DFT results

At the G0W0 from r2SCAN level, scandium oxide hydroxide (space group R3m) shows a calculated min. direct gap (G0W0, incl. SOC) of 8.07 eV and a calculated E_g,dir − E_g (G0W0+SOC) of 0.21 eV.
At the G0W0 from r2SCAN (with r2SCAN's spin-orbit coupling added) level, ScNaSe₂ (space group R3̄m) shows a calculated min. direct gap (G0W0, incl. SOC) of 3.54 eV and a calculated E_g,dir − E_g (G0W0+SOC) of 0.82 eV.
According to G0W0 from r2SCAN (with r2SCAN's spin-orbit coupling added), rubidium tribromide (space group P2₁) has a calculated min. direct gap (G0W0, incl. SOC) of 4.52 eV and a calculated E_g,dir − E_g (G0W0+SOC) of 0.12 eV.
At the G0W0 from r2SCAN (with r2SCAN's spin-orbit coupling added) level, KRbCs₂I₄ (space group P4/mmm) shows a calculated min. direct gap (G0W0, incl. SOC) of 5.87 eV and a calculated E_g,dir − E_g (G0W0+SOC) of 0.00 eV.
At the G0W0 from r2SCAN (with r2SCAN's spin-orbit coupling added) level, Ba₆N₃H₂I (space group P3̄m1) shows a calculated min. direct gap (G0W0, incl. SOC) of 2.08 eV and a calculated E_g,dir − E_g (G0W0+SOC) of 0.03 eV.
According to G0W0 from r2SCAN (with r2SCAN's spin-orbit coupling added), Ga₂Sr₃N₄ (space group C2/c) has a calculated min. direct gap (G0W0, incl. SOC) of 2.95 eV and a calculated E_g,dir − E_g (G0W0+SOC) of 0.00 eV.
According to G0W0 from r2SCAN (with r2SCAN's spin-orbit coupling added), CdLiBS₃ (space group P1) has a calculated min. direct gap (G0W0, incl. SOC) of 4.69 eV and a calculated E_g,dir − E_g (G0W0+SOC) of 0.32 eV.
According to G0W0 from r2SCAN (with r2SCAN's spin-orbit coupling added), SnK₂SiH₆ (space group Pm) has a calculated min. direct gap (G0W0, incl. SOC) of 3.65 eV and a calculated E_g,dir − E_g (G0W0+SOC) of 0.11 eV.